DFT results

When the barium iron oxide BaFe$_4$O$_7$ (space group P6$_3$/m) is calculated with PBEsol+DMFT (remark: not the ground state), the largest paramagnetic-state d-shell local moment at long times is 4.722 μ_B and the largest instantaneous d-shell magnetic moment is 4.747 μ_B.

When the strontium rhenium fluoride SrReF$_6$ (space group R$\bar{3}$) is calculated with PBEsol+SOC, the largest on-site spin moment is 2.363 μ_B and the max. abs. orbital moment on a single atom is 0.154 μ_B.

We ran HSE06 on Ti$_4$Bi$_2$NaTlO$_{12}$ (space group Amm2) and found that its theoretical min. direct gap is 3.180 eV.

We ran TM on Au$_2$Cs$_4$PAs (space group Amm2) and found that its effective mass of electrons is 0.36 m_0.

We ran HISS+SOC on the strontium lithium gold phosphide Sr$_2$LiAuP$_2$ (space group Pmm2) (remark: doubtful: the gap is so narrow that the bands may be inverted) and found that its effective mass of electrons is 0.65 m_0.

We ran HLE16 on Rb$_2$TeO$_2$F$_4$ (space group I4/m) and found that its effective mass of electrons is 2.35 m_0.

When the gallium tin telluride Ga$_2$SnTe (space group I$\bar{4}$2d) is calculated with r2SCAN, the volume is 30 A^3/atom.

When the scandium manganese titanium oxide Sc$_2$MnTiO$_6$ (space group R3) is calculated with r2SCAN (remark: doubtful), the effective mass of electrons is 2.44 m_0.